DFT results

## VTaO5 (Pnma), Hf_V, on 1 of 4 sublattice sites
DFT-PBEsol results
remark: doubtful
net magnetic moment of the simulation cell (spin only): 0.075 μB
highest spin moment of any atom: 0.047 μB

## Pt3VLa2Si4 (P-4m2), Zn_Si (site 2 of 3), on 1 of 16 sublattice sites
v2-sregTM results
density of electronic states g(E) within roughly 0.4 eV on either side of the Fermi level: 0.566 states/eV per atom
spin polarization near the Fermi level: 12.25 %
highest spin moment of any atom: 1.688 μB

## Ta2VO6 (P42/mnm), Pb substituting for Ta, 1 in 8
DFT-r2SCAN results
remark: not the ground state
net magnetic moment of the simulation cell (spin only): 8.999 μB
highest spin moment of any atom: 2.140 μB

## Sr2SbBr (I4_1/amd)
DFT-PBEsol results
E_f: -1.5 eV per atom

## ZnNbF6 (P312)
DFT-r2SCAN results
density of electronic states g(E) within roughly 0.4 eV on either side of the Fermi level: 0.969 states/eV per atom

## Hf2Be17 (R-3m), Zr_Hf, on 1 of 4 sublattice sites
DFT-r2SCAN results
density of electronic states g(E) within roughly 0.4 eV on either side of the Fermi level: 0.150 states/eV per atom

## Sc2MoGa5 (I4mm), neutral Mo vacancy, 32-atom cell
DFT-HSE06 results
density of electronic states g(E) within roughly 0.4 eV on either side of the Fermi level: 0.324 states/eV per atom

## Pt8W (I4/mmm), (001) surface plane, thickness t = 7.8 Å
DFT-r2SCAN results
mean nearest-neighbour (NN) spacing: 2.646 Å
separation of the film's two opposite outermost atomic planes: 5.865 Å
minimum atomic pair distance r_min: 2.617 Å